Computed values

Crystal & Space group & System & Functional & Remark & Result \\
\hline
Zr6CoRu3Sn6 & P-6 & - & PET-OMat-S (machine-learned potential) & - & formation energy from the elements -0.50 eV per atom \\
WAlO$_4$ & C2/m & iridium substitutional on tungsten, 1 in 6 & DFT-LDA & doubtful: it includes the strain energy of another functional's geometry & substitution energy E$_{sub}$ 4.71 eV \\